Calculated properties

[r2SCAN on HSE06 geometries] bixbyite In2O3 [Ia-3], N on O's site next to Zn on In's site, charge +3, spin 1/2, on the In site with 6 O at a mean 2.19 Å, about C1 symmetry, nucleus: In with 6 O at 2.12 to 2.31 Å, 3.39 Å from the atom with the most spin (remark: the isotropic part lacks core polarization): A_iso(¹¹⁵In) = 56.2 MHz, ¹¹⁵In dipolar hyperfine coupling T (A∥ = A_iso + 2T) = 4.94 MHz
[r2SCAN on HSE06 geometries] InGaZnO4 [P2/m], W_Ga, Ga and Zn ordered in rows, charge +2, spin 1/2, about Cs symmetry, nucleus: In with 6 O at 2.12 to 2.29 Å, 3.69 Å from the atom with the most spin, mean of 2 alike (remark: sensitive to the k-mesh; the isotropic part lacks core polarization): A_iso(¹¹⁵In) = 63.5 MHz, ¹¹⁵In dipolar hyperfine coupling T (A∥ = A_iso + 2T) = 1.66 MHz